Computed values

formula; space group; system; functional; result
PtLi8O6; R-3; manganese replacing lithium (MnLi) (12-fold site), 12.5% Mn; DFT (PBEsol); "total spin moment ms of the cell 4 μ_B; maximum atom-resolved spin moment 3.110 μ_B"
Cu3MgSr2As4; C222; -; MGGAC; average DOS within approximately ±0.4 eV of the Fermi level 0.123 states/eV per atom
CoNi2Se4; C2/m; (001) surface, 10.6 Å film; r2SCAN+SOC; work function Φ 5.3 eV
BiCd2SbAs2O10; P1; -; r2SCAN meta-GGA; average distance between Sb and its 5 nearest neighbours 2.194 angstrom